With HSE06 ΔSCF on r²SCAN geometries, we obtain for an Ag–H defect pair (Ag_Cd–H_i) in cadmium(II) telluride (charge 0, atom: Ag with 1 H at 2.06 Å and 3 Te at 2.72 Å, part of the defect) (remark: such values missed their lab check, which had only other elements) a ΔEB(Ag 3d) relative to Ag_Cd (q = -1) of 0.79 eV. With HSE06 ΔSCF on r²SCAN+rVV10 geometries, we obtain for a Cl atom (in Cl2Si; bonded to Si; one of 2 alike) of the adsorbed product of the step SiCl3* → SiCl2* + Cl* (earlier: Si2Cl6 dissociates at its bond to SiCl3; SiCl3 = trichlorosilyl) on p(2×2) asymmetric-dimer reconstruction of clean Ge(100) (coverage 0.78 × 10¹⁴ cm⁻²) (remark: its lab check passed, but had no case like this; the product may have lower forms) a Cl 2p3/2 BE (vs. E_vac of the adsorbate-free surface, one-point calibration to experiment) of 203.87 eV. Calculations on a Ga atom (neighbours O at 1.82, 1.85 and 1.86 Å; H at 1.56 Å; nearest metal Ga at 3.02 Å; 1.56 Å from the defect) at an O vacancy holding one H (charge +1; as H on metal; the missing O was bonded to 2 In and 2 Ga; nearest metals Ga at 1.9 Å, In at 2.3 Å, Ga at 2.4 Å, In at 2.5 Å and Ga at 3.4 Å) in amorphous In-Ga-O with In:Ga = 3:1 with r²SCAN ΔSCF (remark: not checked against measurements; a learned potential made the glass; the structure isn't a minimum in HSE06; includes a lasting rearrangement of the glass; without the cell's charged background, about 0.2 eV higher per unit of positive charge) yield a ΔEB(Ga 2p) with respect to the pristine-film Ga average of -0.11 eV. Calculations on a B–B defect pair (B_C–B_C) in zinc blende carborundum (3C polytype, charge -1, spin 1/2, about C2v symmetry, nucleus: Si with 2 C at 1.88 Å and 2 B at 1.96 to 1.97 Å, 1.96 Å from the atom with the most spin) with HSE (remark: the isotropic part lacks core polarization) yield an isotropic ²⁹Si hyperfine parameter A_iso of 28.1 MHz and a ²⁹Si dipolar hyperfine coupling T (A∥ = a_iso + 2T) of -26.6 MHz. Calculations on CH3CH2I adsorbed on Mo(110) precovered with 1.1 PhMe per nm² (lateral cell area: 1.75 nm²) with r²SCAN+rVV10//rev-vdW-DF2 (remark: the same calculation in rev-vdW-DF2 missed its lab check on clean surfaces; the clean surface's cell may differ in width) yield an adsorption energy difference from the bare surface (positive if weaker) of 0.12 eV. With HISS, we obtain for Si on C's site near the interface of SiO2 on the polar faces of 4H-SiC (model 3) (6.4 Å into the 4H-SiC from interface 1, the Si face, (0001), of 4H-SiC against SiO2, at a site bonded to 4 Si) (remark: one site in one model; the same calculation in HSE06 missed its lab check) a defect level (+1/0) above EV of 4H-SiC of 0.52 eV. With HSE06 ΔSCF on r²SCAN+rVV10 geometries, we obtain for a C atom (in a molecule with no bond to the surface; bonded to 3 H and N) of intact adsorbed HNEtMe on non-crystalline SiO2 carrying 4.1 OH per nm² of surface (coverage 0.69 × 10¹⁴ cm⁻²) (remark: its lab check passed, but had no case like this; one small patch, and a learned potential made the glass; the surface is metastable, as it has a lower form; at best metastable, as a reacted form is lower) a C 1s BE (vs. E_vac of the adsorbate-free surface, one-point calibration to experiment) of 291.44 eV. Calculations on the reaction Ir(C2H4)2(Cp)* → Ir(C2H4)2* + (Cp)* on Ir(211) precovered with 5.5 H per nm² (lateral cell area: 1.82 nm²) with RPBE//rev-vdW-DF2 (remark: an adsorbate's ring lies on the surface, and has nearly left its metal; the barrier may be far too high, as the path may not begin at the reactant's lowest pose) yield an Ea from the adsorbed reactant of 1.58 eV. Calculations on an F atom (in F5W; bonded to W, and to 2 La of the surface) of the adsorbed product of the step O-H* + WF6 → O-WF5* + HF on hydroxylated hexagonal La2O3(0001) (10.0 OH/nm²) (coverage 0.83 × 10¹⁴ cm⁻²) with HSE06 ΔSCF on r²SCAN+rVV10 geometries (remark: its lab check passed, but had no case like this; one of several forms of this termination; the surface is metastable, as it has a lower form; the product may have lower forms; a little less sure, as it converged slowly) yield a F 1s BE (vs. E_vac of the adsorbate-free surface, one-point calibration to experiment) of 687.85 eV. With r²SCAN+rVV10, we obtain for the reaction P-O + HBr → P-Br + H-O of one molecule with one P-O bond in BPSG with an atomic ratio B:P:Si = 3:2:14 (modeled as Si28B6P4O75) (single site chosen for low TS energy, bond length: 1.56 Å, attacked P coordination: 4 O, leaving O coordination: 1 B + 1 P, bond angle at that O: 110°) (remark: the glass is a bond-switching model; other bonds change too; the molecule is no longer intact at the start; includes a lasting rearrangement of the glass) a ΔE_ZPE (free gas + empty glass → pre-reactive complex) of 0.05 eV. Calculations on a F–H defect pair (F_i–H_i) in gallium mononitride (total magnetization (μB): 1 for q = +1, 0 for q = 0, metastable minimum for q = 0) with HISS (remark: the same atoms are lower as another defect; such values missed their lab check) yield a vertical luminescence energy for conduction-band electron capture, initial defect charge +1 of 1.12 eV and a vertical photoionisation energy for hole release from charge state +1 of 2.94 eV. Calculations on the recoil ejection of HfF2 from the surface of reconstructed m-HfO2(001) (initially bare) with 2.8 per nm² of O→2 F substitutions (outward normal recoil on the HfF2 moiety as a whole, bridging ligands shared with neighbours included, surface coordination 4 Hf-O/2 F-Hf, Hf 1.21 Å down from the highest atom, 1.06 nm² surface cell, 0 K) with r²SCAN (remark: not checked against measurements) yield an unrelaxed removal energy of neutral HfF2 (all atoms fixed) of 17.69 eV. With r²SCAN molecular dynamics, we obtain for the recoil ejection of Mg from the surface of bare MgO(100) (kick 50° from the outward normal at a random open azimuth to the Mg atom, which has 5 Mg-O bonds to the surface and lies 0.04 Å below the highest atom, 1.41 nm² cell at 0 K, one trajectory after a recoil of 18.21 eV) an outward normal displacement of Mg at t = 6.9 fs of 0.52 Å, an outward normal displacement of Mg at t = 13.82 fs of 1.04 Å, an outward normal displacement of Mg at t = 20.59 fs of 1.55 Å, an outward normal displacement of Mg at t = 28.21 fs of 2.06 Å, an outward normal displacement of Mg at t = 36.98 fs of 2.56 Å and an outward normal displacement of Mg at t = 47.12 fs of 3.03 Å. Calculations on SiH2Cl2* dissociation to SiH2Cl* and Cl* on the Ni/Si-terminated NiSi(111) surface at a preadsorbed CH2CHCH2 coverage of 1.7 nm⁻² (lateral cell area: 1.16 nm²) with rev-vdW-DF2 (remark: not checked against measurements) yield a reaction energy with each species adsorbed separately of -1.41 eV. Calculations on a Zn atom (neighbours O at 1.93, 1.94, 1.95 and 1.97 Å; nearest metal Ga at 3.10 Å) in amorphous oxide with a metal composition of In:Ga:Zn = 1:2:1 (melt-quench model no. 6, without defects) with r²SCAN ΔSCF (remark: not checked against measurements; a learned potential made the glass) yield a ΔEB(Zn 2p) with respect to the pristine-film Zn average of -0.45 eV. With r²SCAN+rVV10, we obtain for an F atom (bonded to Si of the surface) of reacted hexafluorobutadiene (split into C2F3 (on N and Si), C2F2 (on N and Si) and F (on Si)) on bare β-Si3N4(0001) (coverage 0.67 per nm²) (remark: the surface is metastable, as it has a lower form; other products may be lower) an adsorbate–substrate bond distance d(F–Si) of 1.57 Å and a height relative to the topmost heavy atom of the surface before adsorption of 1.1 Å.